{"formula": "the gas-phase dissociative electron attachment e⁻ + Ir(hfac)(C2H4)2 → Ir(C2H4)2 + hfac⁻", "case": "hfac: hexafluoroacetylacetonato", "xc": "PBE0-D3(BJ)//ωB97X-D3(BJ)", "remark": "not checked against measurements", "thermochemical threshold energy at 0 K [eV]": 0.06}
{"formula": "amorphous InGaZnO4 of low density (4.75 g/cm³)", "case": "O atom (bonded to 2 Ga and 1 Zn; 3.84 Å from the defect) at an O vacancy holding one H (charge +1; as H on metal; the missing O was bonded to 1 In, 1 Ga and 1 Zn; nearest metals Zn at 1.8 Å, Ga at 2.2 Å, In at 2.2 Å, Ga at 3.2 Å and Zn at 3.7 Å)", "xc": "LAK on r²SCAN geometries", "remark": "such values missed their lab check; a learned potential made the glass", "quadrupole coupling C_Q of ¹⁷O [MHz]": 4.76}